{"formula": "OH-terminated amorphous SiO2 (4.1 OH nm⁻²)", "case": "reaction C3H9OSi* + H* → C3H10OSi at a full inhibitor layer of (diethylamino)trimethylsilane (bound by SiMe3(NEt2) + H* → SiC3H9* + C4H11N; 2.8 per nm²), A = 1.45 nm² per cell", "xc": "transition-state theory on ωB97M-V//r2SCAN+rVV10", "remark": "r2SCAN+rVV10 missed its lab check on layers' densities and losses; a lower path may exist; an unconfirmed saddle; one patch of a glass that a learned potential made; the loss may only thin the layer; the slab has a lower form; with estimated vibrations", "common logarithm of the net per-site reaction rate in s⁻¹ at 150 °C, competition from other reactions ignored": -5.7, "common logarithm of the net per-site reaction rate in s⁻¹ at 250 °C, competition from other reactions ignored": -1.7, "common logarithm of the net per-site reaction rate in s⁻¹ at 350 °C, competition from other reactions ignored": 0.8, "common logarithm of the net per-site reaction rate in s⁻¹ at 450 °C, competition from other reactions ignored": 2.6}
{"formula": "orthorhombic TiSi2", "sg": "#70", "case": "vacancy-mediated migration of Pd, on the Si sublattice, in a pair with one Si vacancy, cell setting with a < b < c", "xc": "RPBE on r2SCAN geometries", "remark": "the same calculation in r2SCAN missed its lab check; an upper bound", "activation energy of diffusion at a fixed vacancy concentration [eV]": 0.36}
{"formula": "a-GaZnO (Ga:Zn = 5:1)", "case": "Ga atom (neighbours O at 1.83, 1.86 and 1.88 Å; H at 1.57 Å; nearest metal Zn at 2.96 Å; 1.57 Å from the defect) at an O vacancy holding two H (charge +2; as one H on metal and a hydroxyl; the missing O was bonded to 2 Ga and 2 Zn; nearest metals Ga at 1.8 Å, Zn at 2.2 Å, Ga at 2.3 Å, Zn at 2.5 Å and Ga at 3.2 Å)", "xc": "r2SCAN", "remark": "such values missed their lab check; a learned potential made the glass", "C_Q (e²qQ/h) of ⁷¹Ga [MHz]": 21.2, "EFG tensor asymmetry": 0.82}
{"formula": "a-InGaZnO (In:Ga:Zn = 2:1:2)", "case": "O atom (bonded to 2 In and 2 Zn; 3.43 Å from the defect) at interstitial H (charge +1; as a hydroxyl; nearest metals Zn at 2.4 Å, Zn at 2.5 Å, In at 2.8 Å, Ga at 3.0 Å and In at 3.1 Å)", "xc": "HSE06 on r2SCAN geometries", "remark": "such values missed their lab check; a learned potential made the glass", "¹⁷O C_Q [MHz]": 2.92}